r²SCAN run on nickel at the symmetric [-111] tilt boundary Σ7 (321) of bcc tungsten, 1.06 solute atoms per nm² (remark: this method missed its lab check) finished: energy change on moving the solute from its most stable bulk W site to the most stable segregation site (negative if bound) = -1.43 eV
RPBE ΔSCF on r2SCAN+rVV10 geometries run on pristine TiN (100) facet, F atom (bonded to W; one of 2 alike) of intact adsorbed WF6, coverage 0.86 per nm² (remark: its lab check passed, but had no case like this) finished: F 1s binding energy (referenced to the Fermi level, calibrated to one measured line) = 683.72 eV
transition-state theory on r2SCAN+rVV10 run on amorphous SiBCN network in which 8% of the atoms are hydrogen (simulation cell Si28B24N54C8H10), one H2O molecule, at one cell's bottleneck, centred 2.17 Å from the nearest atom of the undisturbed glass, closest contact O to H 2.06 Å (remark: not checked against measurements; the glass is a bond-switching model; for the intact gas, which may also react with the glass; what the saddle joins is unconfirmed; the barrier is only a lower bound for its path; uncertain by an order of magnitude or more; a real film may be far more permeable) finished: decimal logarithm of the permeability P (mol m⁻¹ s⁻¹ Pa⁻¹) of that simulation cell in the dilute-gas limit at 200 °C = -19.5, decimal logarithm of the permeability P (mol m⁻¹ s⁻¹ Pa⁻¹) of that simulation cell in the dilute-gas limit at 400 °C = -18.2
HSE06 on r2SCAN+rVV10 geometries run on free-standing (0001) film of 4 cation layers cut from hexagonal (P-3m1) La2O3, indexed on a 3.9 × 3.9 × 6.1 Å cell, bare (remark: not checked against measurements; the k-mesh can miss a band edge) finished: ionisation energy (mean of both faces) = 6.38 eV, E_ea averaged over the two sides = 1.06 eV, theoretical bandgap (counting any surface states) = 5.32 eV
ωB97X-D3(BJ) run on gaseous MoCp2H⁻, singlet, anion of: bis(cyclopentadienyl)hydridomolybdenum finished: shortest Mo–C bond length (central atom to ligand) = 2.222 Å, largest Mo–C separation between centre and ligand = 2.293 Å, central atom–ligand distance d(Mo–H) = 1.722 Å, angle between the Mo–Cp centroid vectors = 155 degrees, minimum Cp–Mo–H angle = 102 degrees, maximum Cp_cent–Mo–H angle = 103 degrees
r²SCAN run on melt-quenched amorphous InGaZnO4 (quench rate 3 K/ps), O atom (bonded to 1 In, 1 Ga and 1 Zn; 2.77 Å from the defect) at an O vacancy holding one H (charge +1; as H on metal; the missing O was bonded to 2 In and 1 Zn; nearest metals Zn at 1.8 Å, In at 2.1 Å, In at 2.1 Å, Ga at 3.3 Å and Zn at 3.5 Å) (remark: not checked against measurements; a learned potential made the glass; without the cell's charged background, about 0.2 eV higher per unit of positive charge; with the core hole its sign may differ) finished: O 1s BE shift (initial state only) vs. mean O BE of the defect-free film = -0.38 eV, O 1s binding energy shift without final-state effects, relative to the same atom in the absence of the defect = 0.15 eV
LAK ΔSCF on r2SCAN geometries run on amorphous Ga-Zn oxide (Ga:Zn = 1:1), O atom (of a hydroxyl; neighbours Ga at 1.83 Å (which has 4 O), Zn at 2.00 Å (4 O); H at 1.035 Å; 1.04 Å from the defect) at interstitial H (charge +1; as a hydroxyl; nearest metals Ga at 2.3 Å, Zn at 2.3 Å, Ga at 2.4 Å, Ga at 2.6 Å and Zn at 2.8 Å) (remark: a learned potential made the glass; without the cell's charged background, about 0.2 eV higher per unit of positive charge) finished: XPS chemical shift ΔE_b of the O 1s level relative to its mean in the defect-free film = 1.15 eV
r2SCAN+rVV10 on rescaled r2SCAN geometries run on hexagonal osmium (Os) in No. 194, H bound to a monovacancy (remark: not checked against measurements) finished: log10 of the vacancy-to-host-atom ratio at which half of the hydrogen is trapped at 100 °C = -13.2, log10 of the vacancy-to-host-atom ratio at which half of the hydrogen is trapped at 400 °C = -7.5, log10 of the vacancy-to-host-atom ratio at which half of the hydrogen is trapped at 800 °C = -4.8
ωB97M-V//ωB97X-D3(BJ) run on gas-phase dissociative ionization e⁻ + GeH2Ph → GeHPh⁺ + H + 2 e⁻ (remark: not checked against measurements) finished: thermodynamic threshold energy at 0 K = 10.25 eV
r²SCAN run on magnesium- and tantalum-codoped wurtzite AlN, with 16.7% and 8.33% of cation sites occupied, respectively, (0001) film at +2% biaxial strain, one quasi-random Al36Mg8Ta4N48 cell, lowest unconstrained path found for polarization reversal in 48 formula units (remark: not checked against measurements) finished: polarization switching barrier = 70.4 meV per formula unit
r2SCAN ΔSCF on HSE06 geometries run on amorphous SiO2 film on a β-Ga2O3(-201) substrate, O atom (bonded to 1 Si at 1.66 Å and 3 Ga at 2.05 to 2.21 Å; 1.3 Å into the β-Ga2O3 from the interface) in a stack (remark: atoms' shifts narrowly missed their lab check; one small model of the interface) finished: E_B(O 1s) − mean E_B(O 1s, β-Ga2O3 interior) = 1.15 eV
PBEsol ΔSCF on r2SCAN+rVV10 geometries run on (111) surface of iridium with 25% of its fcc hollows occupied by oxygen in a 2×2 superstructure, O atom (bonded to 3 Ir of the surface) of reacted N2O (split into N2 (on Ir) and O (on Ir)), coverage 0.98 per nm² (remark: other products may be lower) finished: O 1s binding energy (referenced to the Fermi level, calibrated to one measured line) = 530.20 eV